[r2SCAN+rVV10] phenol adsorbed on Ru(0001), with a full layer of H in fcc hollows, undissociated, 0.99 molecules/nm²: net QTAIM charge of the adsorbate = 0.04 e, change in work function on adsorption (ΔΦ) = -0.27 eV
[r2SCAN+rVV10] BCl₃ precursor or reactant on a fluorinated monoclinic HfO₂(1̄11) surface with 18.3 fluorine atoms per nm², undissociated, 0.76 molecules/nm² (remark: the surface is metastable, as it has a lower form): net QTAIM charge of the adsorbate = 0.04 e, shift in the local vacuum level above the surface upon adsorption = -0.12 eV
[rev-vdW-DF2] H₂ on CH₂CHCH₂/Ir(111) at a precoverage of 1.9 CH₂CHCH₂/nm², supercell area of 1.03 nm²: net atoms-in-molecules (AIM) charge of the adsorbate = -0.01 e, ΔΦ_ads = 0.00 eV, largest harmonic frequency of the adsorbed species = 4227 cm-1
[rev-vdW-DF2] BO/Mo(111): net atoms-in-molecules (AIM) charge of the adsorbate = -1.08 e, Δφ on adsorption at 1.2 nm² per adsorbate = 0.11 eV, largest harmonic frequency of the adsorbed species = 1044 cm-1
[rev-vdW-DF2] Al(C₂H₅)₃I* on γ-TiAl(110) with Al termination: net atoms-in-molecules (AIM) charge of the adsorbate = -0.84 e, Δφ on adsorption at 1.37 nm² per adsorbate = 0.35 eV, largest harmonic frequency of the adsorbed species = 2991 cm-1
[rev-vdW-DF2] BOC(CH3)(CHC(CH3)(O)) adsorbed on Rh(111): net atoms-in-molecules (AIM) charge of the adsorbate = -0.19 e, Δφ on adsorption at 1.01 nm² per adsorbate = -0.66 eV, largest harmonic frequency of the adsorbed species = 3045 cm-1
[r2SCAN+rVV10] SiCl₄/Cu(110), clean surface, undissociated, 0.93 molecules/nm² (remark: at best metastable, as a reacted form is lower in r2SCAN+rVV10): net QTAIM charge of the adsorbate = -0.04 e, change in work function on adsorption (ΔΦ) = -0.65 eV
[r2SCAN+rVV10] Si(OEt)4 adsorbed on amorphous Si3N4 with 4.3 NH2 and 4.3 NH per nm², undissociated, 0.86 molecules/nm² (remark: one small patch, and a learned potential made the glass; the surface is metastable, as it has a lower form): net QTAIM charge of the adsorbate = -0.03 e, shift in the local vacuum level above the surface upon adsorption = -0.19 eV
[r2SCAN+rVV10] adsorbed XeF₂ on alpha-cristobalite SiO₂(101), 4.9 single SiOH/nm², undissociated, 0.61 molecules/nm² (remark: at best metastable, as a reacted form is lower in r2SCAN+rVV10): net QTAIM charge of the adsorbate = 0.02 e, shift in the local vacuum level above the surface upon adsorption = -0.27 eV
[r2SCAN+rVV10] BCl₃ adsorbate on the unpassivated Ta-terminated θ-TaN(0001) surface, undissociated, 1.12 molecules/nm² (remark: the surface is metastable, as it has a lower form; at best metastable, as a reacted form is lower in r2SCAN+rVV10): net QTAIM charge of the adsorbate = -1.12 e, change in work function on adsorption (ΔΦ) = -0.64 eV
[r2SCAN+rVV10] CO adsorbed on Si0.5Ge0.5(100)-(2×1), with one H on each dimer atom, coverage 0.82 per nm², intact (remark: one random arrangement of the alloy; at best metastable, as a reacted form is lower in r2SCAN+rVV10): net QTAIM charge of the adsorbate = -0.03 e, shift in the local vacuum level above the surface upon adsorption = 0.01 eV
[r2SCAN+rVV10] O₂/Pt(111), clean surface, undissociated, 0.94 molecules/nm² (remark: the program warned about an electronic state): net QTAIM charge of the adsorbate = -0.69 e, change in work function on adsorption (ΔΦ) = 0.13 eV, absolute Hirshfeld spin moment of the adsorbate = 0.00 μ_B